Calculated properties

formula & symmetry & method & result \\
\hline
ScSrS$_2$F & P4/mmm & DFT (r2SCAN) & electron Frohlich coupling 2.25; electron polaron binding 87 meV; electron polaron mass 0.68 m_e; hole Frohlich coupling 2.52; hole polaron binding 98 meV; hole polaron mass 0.95 m_e \\
Cu$_2$SiSeS$_2$ & Imm2 & DFT (r2SCAN) & electron Frohlich coupling 0.252; electron polaron binding 10 meV; electron polaron mass 0.36 m_e; hole Frohlich coupling 0.464; hole polaron binding 19 meV; hole polaron mass 1.2 m_e \\
KCaN$_3$H$_6$ & P2$_1$/c & DFT (r2SCAN) & electron Frohlich coupling 3.50; electron polaron binding 142 meV; electron polaron mass 1.0 m_e; hole Frohlich coupling 8.49; mean longitudinal polar phonon 39 meV \\
Ga$_4$InCuSe$_8$ & P$\bar{4}$2m & r²SCAN+rVV10 and r²SCAN & electron Frohlich coupling 0.309; electron polaron binding 8.2 meV; electron polaron mass 0.14 m_e; hole Frohlich coupling 1.13; hole polaron binding 30 meV; hole polaron mass 1.8 m_e \\